Q: What does DD-PBE0 on HSE06 geometries give for the aluminum vacancy next to hafnium incorporated on the aluminum sublattice in alpha-Al2O3 [#167] (charge 0, spin 1, about C1 symmetry, nucleus: O with 3 Al at 1.88 to 1.95 Å, with the most spin)?
A: The ¹⁷O isotropic hyperfine coupling constant is -28.0 MHz, the A_dip(¹⁷O) (A∥ = A_iso + 2A_dip) is -63.8 MHz, the ¹⁷O NQCC is -13.9 MHz and the Voronoi spin population of the atom is 0.827 electrons.

Q: What does PBEsol on HSE06 geometries give for the hydrogen interstitial next to scandium incorporated on the hafnium sublattice in baddeleyite-type HfO2 (charge +1, spin 1/2, about C1 symmetry, nucleus: O with 1 H at 1.84 Å, 2 Hf at 2.05 to 2.18 Å and 1 Sc at 2.11 Å, 2.69 Å from the atom with the most spin)?
A: The ¹⁷O isotropic hyperfine coupling constant is -10.0 MHz, the A_dip(¹⁷O) (A∥ = A_iso + 2A_dip) is -15.8 MHz, the ¹⁷O NQCC is -1.31 MHz and the Voronoi spin population of the atom is 0.103 electrons.